Simulation summary

ZrTeS<sub>4</sub> in P2/m, monoclinic
functional: DFT-r2SCAN
remark: doubtful: it includes the strain energy of another functional's geometry
E<sub>form</sub>: -0.88 eV per atom

Zr<sub>4</sub>N<sub>2</sub>SbS in P-6m2, hexagonal
functional: DFT-r2SCAN
E<sub>form</sub>: -1.55 eV per atom

Nb<sub>2</sub>NiAl<sub>8</sub> intermetallic in P4/mmm, tetragonal
functional: DFT-PBEsol
E<sub>form</sub>: -0.32 eV per atom

CaCo3SnGe in P-6m2
functional: DFT (LDA)
remark: doubtful: it includes the strain energy of another functional's geometry
E<sub>form</sub>: -0.25 eV per atom

GaAlB<sub>2</sub>N<sub>4</sub> in R3m, rhombohedral
functional: PET-OMAD-S (machine-learned potential)
E<sub>form</sub>: -0.85 eV per atom

cesium thallium zirconium fluoride CsTlZrF<sub>6</sub> in P312, trigonal
functional: vdW-DF3-opt2
E<sub>form</sub>: -3.29 eV per atom

ZnCu4S4Te in I-4
functional: mBEEF
E<sub>form</sub>: -0.28 eV per atom

titanium palladium germanide TiPdGe in F-43m, cubic
functional: vdW-DF2
E<sub>form</sub>: -0.45 eV per atom